First-principles data

Q: What does DFT-PBE give for Pb4Zr2HfSnO12 [I4mm] (remark: doubtful: the cell and its end members may not have kept one structure)?
A: The E_mix (ref. Pb2ZrSnO6 and Pb2ZrHfO6, both P4mm) is -3.892 meV per atom.